Simulation summary

A neutral Cu-on-Pd antisite (next to 2 Cu, 3 In and 7 Pd) in Pd4CuIn (space group C2/m) (36-atom cell, from the pure elements) was studied in HSE06 (remark: doubtful: it includes the strain energy of another functional's geometry), where its E_form equals 0.24 eV.
A neutral Ga-on-Rh antisite in CaRhGa3 (space group I4mm) (25-atom cell, from the pure elements) was studied in PBEsol, where its E_form equals 0.61 eV.
A neutral Ga vacancy (V_{Ga}) (site 1 of 3) in trigonal Y2ZnGa3 (space group #156) (vs. pure elements, 24 atoms/cell) was studied in HSE06 (remark: doubtful: it includes the strain energy of another functional's geometry), where its E_form equals 1.55 eV.
A neutral Ar interstitial in Cu2ZnGeS2Se2 (space group Fmm2) (40-atom cell, from the pure elements) was studied in HSE06 (remark: doubtful: it includes the strain energy of another functional's geometry), where its E_form equals 3.93 eV.
Within r2SCAN, a neutral Mg antisite on the As site (Mg_{As}) in cubic Mg4Rh7As6 (space group #229) (vs. pure elements, 34 atoms/cell) is found to have an E_form of 0.60 eV.
A neutral Au antisite on the Ag site (Au_{Ag}) in hexagonal La3Au2Ag3 (space group #189) (vs. pure elements, 24 atoms/cell) was studied in PBEsol, where its E_form equals -0.82 eV.
Within PET-MAD-S 1.6 (machine-learned potential), a neutral S vacancy (V_{S}) (next to 2 Ta and 1 Zr) in a sheet of Zr2TaS6 (vs. pure elements, 27 atoms/cell) is found to have an E_form of 2.70 eV.
Within N12, a neutral Se vacancy (V_{Se}) in rhombohedral Pb2Sn2SeTe3 (space group #166) (vs. pure elements, 32 atoms/cell) (remark: doubtful: it includes the strain energy of another functional's geometry) is found to have an E_form of 2.09 eV.
A neutral interstitial H atom (H_{i}) in monoclinic HfGe3O8 (space group #12) (vs. pure elements, 36 atoms/cell) was studied in PBEsol, where its E_form equals 1.01 eV.
A neutral vanadium vacancy (Vac_{V}) in tetragonal TaV2Mn3 (space group #123) (vs. pure elements, 24 atoms/cell) was studied in r2SCAN (remark: doubtful), where its E_form equals 2.88 eV.
A neutral Co antisite on the Si site (Co_{Si}) in orthorhombic Co4SiGe (space group #26) (vs. pure elements, 24 atoms/cell) was studied in r2SCAN, where its E_form equals 1.37 eV.
A neutral B vacancy (V_{B}) in rhombohedral Ga2Al3BN6 (space group #146) (vs. pure elements, 48 atoms/cell) was studied in HSE06, where its E_form equals 8.31 eV.
A neutral Ba vacancy (V_{Ba}) in tetragonal BaPd2Ag4 (space group #139) (vs. pure elements, 28 atoms/cell) was studied in TM (remark: doubtful: it includes the strain energy of another functional's geometry), where its E_form equals 2.94 eV.
A neutral Mn vacancy (V_{Mn}) in monoclinic Na2MnSnO4 (space group #10) (vs. pure elements, 32 atoms/cell) was studied in N12 (remark: doubtful: it includes the strain energy of another functional's geometry), where its E_form equals -0.26 eV.
A neutral interstitial H atom (H_{i}) in cubic Ca6YSe8 (space group #225) (vs. pure elements, 30 atoms/cell) was studied in rev-vdW-DF2 (remark: doubtful: it includes the strain energy of another functional's geometry), where its E_form equals -0.22 eV.
A neutral Sc vacancy (next to 3 Au, 4 Ga and 1 Zn) in Sc4AuZnGa2 (space group R-3m) (32-atom cell, from the pure elements) was studied in r2SCAN, where its E_form equals 1.88 eV.
Within SCAN+rVV10, a neutral O vacancy (Vac_{O}) (next to 5 Mg and 1 V) in tetragonal CaMg6VO8 (space group #123) (vs. pure elements, 32 atoms/cell) (remark: doubtful: it includes the strain energy of another functional's geometry) is found to have an E_form of 7.03 eV.
A neutral Cl interstitial in vacancy-ordered double perovskite Rb2ZrCl6 (space group Fm-3m) (36-atom cell, from the pure elements) was studied in PBEsol, where its E_form equals 0.99 eV.
Within PBEsol, the neutral B self-interstitial (B_{i}) in cubic NaSr4B3N6 (space group #229) (vs. pure elements, 28 atoms/cell) is found to have an E_form of 3.23 eV.
A neutral F vacancy in Fr2HgF6 (space group Fm-3m) (36-atom cell, from the pure elements) was studied in PBEsol, where its E_form equals 0.56 eV.
Within MS2, a neutral P vacancy (V_{P}) (site 1 of 6) in monoclinic GaAl4B3P8 (space group #8) (vs. pure elements, 32 atoms/cell) (remark: doubtful: it includes the strain energy of another functional's geometry) is found to have an E_form of 2.43 eV.
A neutral N vacancy (V_{N}) (site 2 of 8) in monoclinic In3GaAl4N8 (space group #8) (vs. pure elements, 32 atoms/cell) was studied in LDA (remark: doubtful: it includes the strain energy of another functional's geometry), where its E_form equals 4.26 eV.
A neutral Pb antisite on the Se site (Pb_{Se}) (next to 2 Cd and 4 Sn) in orthorhombic PbCdSn2Se4 (space group #47) (vs. pure elements, 32 atoms/cell) was studied in r2SCAN+rVV10 (remark: doubtful), where its E_form equals 2.10 eV.
A neutral Co antisite on the Fe site (Co_{Fe}) in tetragonal Fe2IrCo5 (space group #139) (vs. pure elements, 32 atoms/cell) was studied in r2SCAN+rVV10, where its E_form equals 0.40 eV.